DFT results

## amorphous SiO2 with 4.1 OH per nm², surface O atom (bonded to Si, and to Si of the adsorbate; 0.4 Å below the adsorbate-free surface's top heavy atom) beside the adsorbed product of the step O-H* + SiH2I2 → O-SiH2I* + HI, coverage 0.69 per nm²
PBEsol ΔSCF on r²SCAN+rVV10 geometries results
remark: its lab check passed, but had no case like this; one small patch, and a learned potential made the glass; the surface is metastable, as it has a lower form; the product may have lower forms
core-level O 1s binding energy (from the vacuum level of the adsorbate-free surface, calibrated to one measured line): 538.27 eV
core-level O 1s binding-energy shift (relative to the substrate's own line): 0.11 eV

## (2×2)-O_fcc/Ir(111) at θ_O = 0.25, surface O atom (bonded to Ir, and to C of the adsorbate; 0.8 Å above the adsorbate-free surface's top heavy atom) beside intact adsorbed hexafluoroacetylacetone (enol), θ = 0.98 nm⁻²
r²SCAN ΔSCF on r²SCAN+rVV10 geometries results
remark: its lab check passed, but had no case like this; a bond of the surface opens
core-level O 1s binding energy (from the Fermi level, calibrated to one measured line): 530.42 eV

## amorphous InGaZnO<sub>4</sub> with 6.9 OH groups/nm², surface O atom (bonded to H and Ga, and to Ga of the adsorbate; 0.3 Å below the adsorbate-free surface's top heavy atom) beside the adsorbed product of the step O-H* + O-GaMe2* → (O)2GaMe* + CH4 (earlier: GaMe3 binds at O-H and loses Me as CH4), θ = 0.86 nm⁻²
r²SCAN ΔSCF on r²SCAN+rVV10 geometries results
remark: its lab check passed, but had no case like this; one small patch, and a learned potential made the glass; the surface is metastable, as it has a lower form; the product may have lower forms
core-level O 1s binding energy (from the vacuum level of the adsorbate-free surface, calibrated to one measured line): 537.70 eV
core-level O 1s binding-energy shift (relative to the substrate's own line): 3.16 eV
initial-state part of the O 1s shift (relative to the substrate's own line): 1.77 eV
final-state (screening) part of the O 1s shift (relative to the substrate's own line): 1.39 eV

## gaseous tetraisopropoxozirconium (Zr(OiPr)4), O atom (bonded to C and Zr; one of 4 alike), in the isolated-molecule limit
r²SCAN ΔSCF on r²SCAN+rVV10 geometries results
remark: its lab check passed, but lacked some of these elements
core-level O 1s binding energy (from the vacuum level, calibrated to one measured line): 536.29 eV
core-level O 1s binding-energy shift (relative to O bonded to 2 H in gaseous H2O): -3.61 eV
initial-state part of the O 1s shift (relative to O bonded to 2 H in gaseous H2O): -0.91 eV
final-state (screening) part of the O 1s shift (relative to O bonded to 2 H in gaseous H2O): -2.70 eV

## hydrogen-terminated silicon (111) with one hydrogen atom on each outermost silicon atom, O atom (in ClMoO2; bonded to Mo; one of 2 alike) of the adsorbed product of the step Si-H* + MoO2Cl2 → Si-MoO2Cl* + HCl, θ = 0.87 nm⁻²
HSE06 ΔSCF on r²SCAN+rVV10 geometries results
remark: its lab check passed, but had no case like this; the product may have lower forms; less sure, as electrons probably drifted into a level that the hole pulls down
core-level O 1s binding energy (from the vacuum level of the adsorbate-free surface, calibrated to one measured line): 535.32 eV

## O/TiN(111) (1 ML in bulk-continuation N sites, 1/3 of the O present as OH), O atom (bonded to Mo, and to Ti of the surface; accepting an H bond from O) of intact adsorbed MoOCl4, θ = 1.08 nm⁻²
PBEsol ΔSCF on r²SCAN+rVV10 geometries results
remark: its lab check passed, but had no case like this; an idealized termination; a bond of the surface opens
core-level O 1s binding energy (from the Fermi level, calibrated to one measured line): 530.42 eV

## clean (001) face of HfO<sub>2</sub> in the monoclinic phase, surface O atom (bonded to 2 Hf, and to Mo of the adsorbate; 0.1 Å above the adsorbate-free surface's top heavy atom) beside intact adsorbed MoO2Cl2, θ = 0.95 nm⁻²
r²SCAN ΔSCF on r²SCAN+rVV10 geometries results
remark: its lab check passed, but had no case like this; the surface is metastable, as it has a lower form; partly dissociated, with a bond stretched by over 18%; at best metastable, as a reacted form is lower; a bond of the surface opens
core-level O 1s binding energy (from the vacuum level of the adsorbate-free surface, calibrated to one measured line): 535.92 eV
core-level O 1s binding-energy shift (relative to the substrate's own line): -0.13 eV
initial-state part of the O 1s shift (relative to the substrate's own line): 0.09 eV
final-state (screening) part of the O 1s shift (relative to the substrate's own line): -0.22 eV

## bare NiAl(110), O atom (in C5O5W; bonded to C; one of 4 alike) of reacted W(CO)6 (split into C5O5W (on Al and Ni) and CO (on Ni)), coverage 1.08 per nm²
PBEsol ΔSCF on r²SCAN+rVV10 geometries results
remark: its lab check passed, but had no case like this; other products may be lower
core-level O 1s binding energy (from the Fermi level, calibrated to one measured line): 532.44 eV

## bare Cu(111), O atom (bonded to C; one of 4 alike) of intact adsorbed W(CO)6, coverage 1.14 per nm²
PBEsol ΔSCF on r²SCAN+rVV10 geometries results
remark: its lab check passed, but had no case like this; at best metastable, as a reacted form is lower; a charge-transfer final state, so the main line may lie higher
core-level O 1s binding energy (from the Fermi level, calibrated to one measured line): 532.93 eV

## 4H-SiC(0001) surface with one OH bonded to each topmost Si atom, surface O atom (bonded to H and Si, and to Al of the adsorbate; level with the adsorbate-free surface's top heavy atom; one of 3 alike) beside intact adsorbed AlCl3, θ = 1.02 nm⁻²
HSE06 ΔSCF on r²SCAN+rVV10 geometries results
remark: its lab check passed, but had no case like this; an idealized termination
core-level O 1s binding energy (from the vacuum level of the adsorbate-free surface, calibrated to one measured line): 537.73 eV

## clean (-111) face of ZrO<sub>2</sub> in the monoclinic phase, surface O atom (bonded to 2 Zr, and to Si of the adsorbate; 0.1 Å above the adsorbate-free surface's top heavy atom) beside reacted trisilylamine (split into SiH3 (on O) and H6NSi2 (on Zr)), θ = 0.75 nm⁻²
HSE06 ΔSCF on r²SCAN+rVV10 geometries results
remark: its lab check passed, but had no case like this; other products may be lower
core-level O 1s binding energy (from the vacuum level of the adsorbate-free surface, calibrated to one measured line): 536.29 eV
core-level O 1s binding-energy shift (relative to the substrate's own line): 1.11 eV

## Ru(0001), with a quarter layer of O in hcp hollows (2×2), O atom (bonded to C; one of 3 alike) of intact adsorbed W(CO)6, coverage 0.99 per nm²
RPBE ΔSCF on r²SCAN+rVV10 geometries results
remark: its lab check passed, but had no case like this; at best metastable, as a reacted form is lower
core-level O 1s binding energy (from the Fermi level, calibrated to one measured line): 532.80 eV

## hydroxylated alpha-phase Al<sub>2</sub>O<sub>3</sub> (0001) with 15.3 × 10¹⁴ bridging OH groups per cm², surface O atom (bonded to H and Al, and to Al of the adsorbate; donating 2 H bonds to O; 0.2 Å above the adsorbate-free surface's top heavy atom) beside the adsorbed product of the step O-H* + O-AlMe2* → (O)2AlMe* + CH4 (earlier: AlMe3 monomer binds at O-H and loses Me as CH4), θ = 0.73 nm⁻²
r²SCAN ΔSCF on r²SCAN+rVV10 geometries results
remark: its lab check passed, but had no case like this; the product may have lower forms
core-level O 1s binding energy (from the vacuum level of the adsorbate-free surface, calibrated to one measured line): 536.29 eV
core-level O 1s binding-energy shift (relative to the substrate's own line): 2.05 eV
initial-state part of the O 1s shift (relative to the substrate's own line): 1.42 eV
final-state (screening) part of the O 1s shift (relative to the substrate's own line): 0.63 eV

## amorphous SiO<sub>2</sub> sandwiched between TiN(001) electrodes with 1.7 additional O atoms/nm², mean line of the regular O atoms 3 to 5.5 Å from the metal in the amorphous SiO2 in a stack
r²SCAN ΔSCF results
remark: one small model of the interface; the oxide's binding energies are probably too high
core-level O 1s binding energy (from the Fermi level, calibrated to one measured line): 532.74 eV

## bare Mo(110), O atom (in C5MoO5; bonded to C, and to 2 Mo of the surface) of the adsorbed product of the step Mo(CO)6 → Mo(CO)5* + CO*, coverage 0.89 per nm²
PBEsol ΔSCF on r²SCAN+rVV10 geometries results
remark: its lab check passed, but had no case like this; the product may have lower forms
core-level O 1s binding energy (from the Fermi level, calibrated to one measured line): 531.48 eV

## pristine NiSi(010) in the Pnma setting with b as the smallest lattice parameter, O atom (bonded to C, and to Si of the surface) of intact adsorbed acetic acid, θ = 0.89 nm⁻²
PBEsol ΔSCF on r²SCAN+rVV10 geometries results
remark: its lab check passed, but had no case like this; the thin slab distorts; the surface is metastable, as it has a lower form; at best metastable, as a reacted form is lower
core-level O 1s binding energy (from the Fermi level, calibrated to one measured line): 531.75 eV

## SiO<sub>2</sub>/Si(001), mean line of the regular O atoms inside the amorphous SiO2 in a stack
HSE06 ΔSCF results
remark: one small model of the interface
core-level O 1s binding energy (from the valence band maximum of Si, calibrated to one measured line): 532.30 eV

## hydroxylated wz-ZnO(0001) (5.6 μ-OH nm⁻²), surface O atom (bonded to H and 2 Zn; accepting an H bond from O; 0.3 Å above the adsorbate-free surface's top heavy atom) beside reacted HBr (split into Br (on Zn) and H (on O)), θ = 0.92 nm⁻²
r²SCAN ΔSCF on r²SCAN+rVV10 geometries results
remark: its lab check passed, but had no case like this; the slab has an unscreened polarization field; the slab's own field lowers the top's lines by roughly 0.2 eV against the substrate's; other products may be lower
core-level O 1s binding energy (from the vacuum level of the adsorbate-free surface, calibrated to one measured line): 534.74 eV
core-level O 1s binding-energy shift (relative to the substrate's own line): 1.46 eV
initial-state part of the O 1s shift (relative to the substrate's own line): 0.32 eV

## monoclinic HfO2(010) between Mo(110) electrodes, O atom (bonded to 3 Hf at 2.02 to 2.17 Å; 4.4 Å into the monoclinic HfO2(010) from the electrode's outer plane) in a stack
r²SCAN ΔSCF results
remark: atoms' shifts narrowly missed their lab check; one small model of the interface; the oxide's binding energies are probably too high
core-level O 1s binding energy (from the Fermi level, calibrated to one measured line): 530.75 eV